First-principles data

At the r2SCAN level, NiAgAu (space group P4/nmm) shows a mean atoms-in-molecules (AIM) charge on Ni of 0.19 e, a mean atoms-in-molecules (AIM) charge on Ag of 0.11 e and a mean atoms-in-molecules (AIM) charge on Au of -0.29 e.
According to r2SCAN+rVV10, monoclinic Rb4P2S6 (space group P2_1/c) has a mean atoms-in-molecules (AIM) charge on Rb of 0.83 e, a mean atoms-in-molecules (AIM) charge on P of 1.34 e and a mean atoms-in-molecules (AIM) charge on S of -1.00 e.
According to r2SCAN, Ca8Pd2Cu (space group Cm) has a mean atoms-in-molecules (AIM) charge on Ca of 1.06 e, a mean atoms-in-molecules (AIM) charge on Pd of -3.00 e and a mean atoms-in-molecules (AIM) charge on Cu of -2.47 e.
At the r2SCAN level, orthorhombic Sr2Ir3Ge5 (space group Ibam) shows a mean atoms-in-molecules (AIM) charge on Sr of 1.38 e, a mean atoms-in-molecules (AIM) charge on Ir of -1.05 e and a mean atoms-in-molecules (AIM) charge on Ge of 0.08 e.